Compound, Space group, Case, Functional, Remark, Result
4H-SiC, P63mc, "Ni on Si's site, 4H polytype, charge -1, spin 3/2, on the hexagonal site of Si, about C3v symmetry, nucleus: Ni with 4 C at 1.97 to 1.99 Å, part of the defect and with the most spin", HSE06, not checked against measurements, quadrupole coupling eQVzz/h of ⁶¹Ni 1.32 MHz; field-gradient asymmetry η 0.00
m-hafnium oxide, -, "Ni at the Hf position (NiHf), charge -2, spin 1, about C1 symmetry, nucleus: Ni with 4 O at 1.97 to 2.20 Å, part of the defect and with the most spin", r2SCAN on HSE06 geometries, not checked against measurements, quadrupole coupling eQVzz/h of ⁶¹Ni 5.88 MHz
hexagonal gallium nitride, -, "Ni at the Ga position (NiGa), charge -1, spin 1, about C1 symmetry, nucleus: Ni with 4 N at 2.01 to 2.03 Å, part of the defect and with the most spin", r2SCAN on HSE06 geometries, not checked against measurements, quadrupole coupling eQVzz/h of ⁶¹Ni -31.2 MHz
c-indium oxide, -, "Ni at the In position (NiIn), charge -1, spin 1, on the In site with 6 O at a mean 2.18 Å, about S6 symmetry, nucleus: Ni with 6 O at 2.15 Å, part of the defect and with the most spin", DD-PBE0 on HSE06 geometries, not checked against measurements, quadrupole coupling eQVzz/h of ⁶¹Ni -3.54 MHz
β-gallium oxide, -, "Ni at the Ga position (NiGa), charge 0, spin 1/2, on the Ga site with 6 O at a mean 2.00 Å, about C1 symmetry, nucleus: Ni with 6 O at 1.89 to 2.12 Å, part of the defect and with the most spin", r2SCAN on HSE06 geometries, not checked against measurements, quadrupole coupling eQVzz/h of ⁶¹Ni -41.4 MHz
c-silicon, -, "substitutional Ni (NiSi), charge +1, spin 1/2, about C3v symmetry, nucleus: Ni with 4 Si at 2.28 to 2.29 Å, part of the defect and with the most spin", PBEsol on HSE06 geometries, "not checked against measurements; sensitive to the k-mesh; rough, as it's sensitive to the k-mesh", quadrupole coupling eQVzz/h of ⁶¹Ni -25.5 MHz
wurtzite zinc oxide, "P6_3mc, No. 186", "Ni at the Zn position (NiZn), charge +1, spin 3/2, about C3v symmetry, nucleus: Ni with 4 O at 1.86 to 1.87 Å, part of the defect and with the most spin", DD-PBE0 on HSE06 geometries, not checked against measurements, quadrupole coupling eQVzz/h of ⁶¹Ni -2.33 MHz